When the etch step (*N)SiF3 + HF(g) + NH3(g) → *NH + NH3(g) + SiF4(g) (HF breaking the last Si-N back bond, with NH3 as the proton's relay; once the site has reacted with 2 HF) on amorphous Si3N4 slab bearing 4.3 NH2 and 4.3 NH per square nanometer of surface (at the Si atom initially coordinated to three F at 1.57, 1.58 and 1.59 Å and one N at 1.68 Å, breaking the 1.68 Å bond, 1.16 nm² supercell) is calculated with transition-state theory on HSE06-D3(BJ)//r2SCAN+rVV10 (remark: r2SCAN+rVV10 missed its lab check on barriers; a higher saddle may lie on the way; a lower path may exist; its edge-sharing tetrahedra may be unusually reactive; one patch of a glass that a learned potential made; one site of one small amorphous model; the reference surface relaxed to a lower form; the surface is metastable, as it has a lower form), the log10 of the elementary-step rate constant in s⁻¹ from the adsorbed state at T = 25 °C is -30.1, the log10 of the elementary-step rate constant in s⁻¹ from the adsorbed state at T = 250 °C is -12.1 and the log10 of the elementary-step rate constant in s⁻¹ from the adsorbed state at T = 600 °C is -2.5.